{"compound": "(101)-oriented alpha-cristobalite SiO₂ with 4.9 Q3 Si-OH surface sites per nm²", "system": "band of the bend of OH bonded to Si (mixed with the Si-O stretch of OH bonded to Si; motion of the slab's own bonds; 3 modes per cell) at the reacting site after the step Ga-O-H* + HfCl4 → Ga-O-HfCl3* + HCl (earlier: GaMe3 binds at O-H and loses Me as CH4, then H2O replaces the grafted group's Me with OH, releasing CH4 (twice)), in-plane cell area of 1.6 nm²", "method": "r2SCAN+rVV10", "remark": "the product may have lower forms", "relative weight of the specified vibration in the band [%]": 56}
{"compound": "amorphous TiSi2O6", "system": "reaction Si-O + H2O → Si-OH + H-O of one molecule with one Si-O bond, at one 1.61 Å bond picked as typical, with the attacked Si bonded to 4 O, and the leaving O to 2 Si at an angle of 155° to the bond, at the transition state", "method": "r2SCAN+rVV10", "remark": "a learned potential made the glass; other bonds change too", "imaginary frequency (rest of the glass fixed) [cm-1]": 366, "Si–O distance for the scissile bond (attacked to departing atom) [angstrom]": 1.81, "separation between the Si under attack and the incoming molecule's O [angstrom]": 2.02, "interatomic distance between the reacting molecule's O and the migrating H [angstrom]": 1.39, "distance between the leaving O and the transferred H [angstrom]": 1.09}
{"compound": "wurtzite GaN", "space_group": "P63mc", "system": "Sc on Ga's site next to interstitial N, charge 0, spin 1/2, about C1 symmetry, nucleus: Ga with 4 N at 1.91 to 1.95 Å, 2.54 Å from the atom with the most spin", "method": "HSE", "remark": "the isotropic part lacks core polarization", "A_iso(⁶⁹Ga) [MHz]": 174, "⁶⁹Ga anisotropic hyperfine parameter b (A∥ = a + 2b) [MHz]": 18.5}
{"compound": "one nitrogen atom introduced into the amorphous Mo₂C structure", "system": "in one cell, at the highest saddle of the easiest endless path, with nearby atoms Mo 1.92, Mo 1.99, Mo 2.08, Mo 2.15 Å away", "method": "r²SCAN", "remark": "a learned potential made the glass", "Bader charge QB of nitrogen [e]": -1.32, "estimated nitrogen partial volume v_N [Å³]": 8.3, "maximum host-atom displacement (C atom) [angstrom]": 1.34}
{"compound": "V_O in amorphous In-Ga-O (In:Ga = 2:1 at. ratio)", "system": "averaged over sites", "method": "HISS", "remark": "a learned potential made the glass; not checked against measurements; some of its traps are shallow in r2SCAN, and may ionise in a larger cell; leaves out sites that trap nothing; at some sites another trap is over 1 eV lower", "(2+/0) thermodynamic transition level below the conduction band edge [eV]": -0.22}
{"compound": "hexagonal La₂O₃", "system": "(Zr_La–Hᵢ) defect complex, charge 0, C1 but nearly Cs symmetry, local vibrational mode: the 3rd highest of 5", "method": "PBEsol at r2SCAN's lattice", "remark": "the structure may be metastable in r2SCAN", "ω_harm (70-site cell, 1 k-point) [cm-1]": 781}
{"compound": "perovskite BaTiO3 with 2 Gd for Ba and 1 Ba vacancy in 8 formula units", "system": "lowest arrangement found, stress-free, space group P4mm, pseudocubic axes a ≤ b ≤ c", "method": "LDA", "remark": "not checked against measurements; functionals give different forms of the perovskite cell; the cell is polar, so this may be a frozen ferroelectric's response; includes local shifts around the defects", "P_ionic from formal oxidation states [μC cm⁻²]": 42.5}
{"compound": "amorphous Ga₂O₃ (a-Ga₂O₃)", "system": "O atom (bonded to 3 Ga; 2.51 Å from the defect) at an O vacancy (charge 0; the missing O was bonded to 3 Ga; nearest metals Ga at 1.4 Å, Ga at 1.5 Å, Ga at 2.8 Å, Ga at 3.2 Å and Ga at 3.3 Å)", "method": "r²SCAN", "remark": "such values missed their lab check; a learned potential made the glass", "¹⁷O NMR quadrupolar coupling parameter C_Q [MHz]": 5.62, "EFG tensor asymmetry": 0.48}